DFT results

Compound & System & Functional & Remark & Result \\
\hline
H-covered InP(001)-2×2 & neutral Si atom on P's site, 1.39 nm² periodic cell with one H atom on every dimer & r²SCAN+rVV10 & this method missed its lab check & segregation energy from the ninth atomic layer to the top atomic layer (a covered site) (negative if favourable) -1.01 eV; segregation energy from the ninth atomic layer to the top atomic layer (a threefold site next to one anion) (negative if favourable) -0.69 eV; segregation energy from the ninth atomic layer to the third atomic layer (negative if favourable) -0.64 eV; segregation energy from the ninth atomic layer to the fifth atomic layer (negative if favourable) -0.08 eV; segregation energy from the ninth atomic layer to the seventh atomic layer (negative if favourable) -0.09 eV \\
H-covered InP(001)-2×2 & neutral S atom on P's site, one H on each dimer, 1.39 nm² cell & RPBE//r²SCAN+rVV10 & r2SCAN+rVV10 missed its lab check; includes a rearrangement of the surface & segregation energy from the ninth atomic layer to the top atomic layer (a covered site) (negative if favourable) 0.08 eV; segregation energy from the ninth atomic layer to the top atomic layer (a threefold site next to one anion) (negative if favourable) -0.08 eV \\
H-covered GaP(001)-2×2 & neutral As atom on P's site, one H on each dimer, 1.18 nm² cell & r²SCAN+rVV10 & this method missed its lab check & segregation energy from the ninth atomic layer to the top atomic layer (a covered site) (negative if favourable) 0.12 eV; segregation energy from the ninth atomic layer to the top atomic layer (a threefold site next to one anion) (negative if favourable) -0.27 eV; segregation energy from the ninth atomic layer to the third atomic layer (negative if favourable) -0.17 eV; segregation energy from the ninth atomic layer to the fifth atomic layer (negative if favourable) -0.01 eV; segregation energy from the ninth atomic layer to the seventh atomic layer (negative if favourable) -0.04 eV \\